Simulation summary

Within r2SCAN+rVV10 with HSE06 band edges, LaBO$_{3}$ (101) [Pnma] deposited on MgTi$_{2}$O$_{5}$ (110) [Cmcm] is found to have a valence band offset E$_{v}$(film) − E$_{v}$(substrate) of 0.683 eV and a conduction band offset E$_{c}$(film) − E$_{c}$(substrate) of 2.97 eV.